When monoclinic HfO2 [P21/c] is calculated with G0W0 with the Bethe-Salpeter equation (from r2SCAN), the theoretical G0W0+BSE optical gap is 5.63 eV, the G0W0-BSE energy of the first direct exciton is 5.70 eV and the theoretical binding energy of the exciton associated with the optical gap is 0.58 eV. In experiments on HfO2 (P21/c), the band gap is 5.7 eV (monoclinic).